DFT results

harmonic transition-state theory on r2SCAN+rVV10//rev-vdW-DF2 gives the reaction Sc(Me-amd)Cp2* + H* → Sc(Me-amd)(Cp)* + CpH* on Sc/Si-terminated ScSi(010) (axes c < a < b) (Me-amd: N,N'-dimethylacetamidinate) (remark: the same calculation in rev-vdW-DF2 missed its lab check on barriers; the path may rise further; only an estimate, as no saddle converged) a log10 of the backward rate constant in s⁻¹ (300 °C, per site at unit coverages) of -4.4.

harmonic transition-state theory on RPBE//rev-vdW-DF2 gives the decomposition of SiH3Cl* to SiH3* + Cl* over silicon-terminated TaSi2(10-12) with preadsorbed bromine (7.9 atoms/nm²) (periodic surface cell of 1.53 square nanometres) (remark: the surface itself rearranges; the layer rearranges into a lower form than its reference; an adsorbed state may be short-lived; the layer has a lower arrangement that the search missed; the layer rearranges into a higher form than its reference, and a lower one may exist; may include a further rebuilding of the surface) a log10 of the backward rate constant in s⁻¹ (300 °C, per site at unit coverages) of 7.2.

harmonic transition-state theory on r2SCAN+rVV10//rev-vdW-DF2 predicts that CO* → C* + O* at the Al/Co-terminated CoAl(110) surface covered beforehand by 6.6 CO per square nanometre (periodic surface cell of 0.91 square nanometres) (remark: the same calculation in rev-vdW-DF2 missed its lab check on clean surfaces' barriers; the layer rearranges into a higher form than its reference, and a lower one may exist; the energy of spin polarization is rev-vdW-DF2's; the slab's lower magnetic state isn't used) has a log10 of the backward rate constant in s⁻¹ (300 °C, per site at unit coverages) of -4.5.

harmonic transition-state theory on RPBE//rev-vdW-DF2 gives the HF* + O* -> OH* + F* step on the Rh(100) slab (remark: a lower minimum than the products' lies just after the saddle; the saddle is mainly another motion than the bond's breaking) a log10 of the backward rate constant in s⁻¹ (300 °C, per site at unit coverages) of 10.1.

harmonic transition-state theory on optB88-vdW//rev-vdW-DF2 gives the reaction CH3OH* → CH3O* + H* on Mo(110) precovered with 8.9 Cl per nm² (1.12 nm² cell) (remark: the same calculation in rev-vdW-DF2 missed its lab check on clean surfaces' barriers; the layer rearranges into a higher form than its reference, and a lower one may exist) a log10 of the backward rate constant in s⁻¹ (300 °C, per site at unit coverages) of 1.1.

harmonic transition-state theory on r2SCAN+rVV10//rev-vdW-DF2 gives the elementary step Si2H6(ads) + Cl(ads) → SiH3SiH2(ads) + HCl(ads) on Si-terminated NbSi2(10-12) at a precoverage of 9.1 Cl nm⁻² (periodic surface cell of 1.53 square nanometres) (remark: the same calculation in rev-vdW-DF2 missed its lab check on clean surfaces' barriers; the surface itself rearranges; the layer rearranges into a lower form than its reference; the layer rearranges into a higher form than its reference, and a lower one may exist; an adsorbed state may be short-lived; the layer has a lower arrangement that the search missed; the barrier may be too high, as the path starts above the reactants' lowest state; the search may have missed a lower arrangement of the layer; may include a further rebuilding of the surface) a log10 of the backward rate constant in s⁻¹ (300 °C, per site at unit coverages) of 4.2.

harmonic transition-state theory on optB88-vdW//rev-vdW-DF2 predicts that the reaction H2O* + O* → 2 OH* on Si-terminated Mo3Si(110) precovered with 11.8 O per nm² (periodic surface cell of 1.35 square nanometres) (remark: the same calculation in rev-vdW-DF2 missed its lab check on clean surfaces' barriers; the surface itself rearranges; the layer has a lower arrangement that the search missed; the layer rearranges into a higher form than its reference, and a lower one may exist) has a log10 of the backward rate constant in s⁻¹ (300 °C, per site at unit coverages) of 0.7.

harmonic transition-state theory on optB88-vdW//rev-vdW-DF2 gives the reaction IrF* → Ir* + F* on Al/Ir-terminated IrAl(110) precovered with 15.6 Al per nm² (periodic surface cell of 1.02 square nanometres) (remark: the same calculation in rev-vdW-DF2 missed its lab check on clean surfaces' barriers; the surface itself rearranges; no saddle, as the path falls straight to the products) a log10 of the backward rate constant in s⁻¹ (300 °C, per site at unit coverages) of 3.3.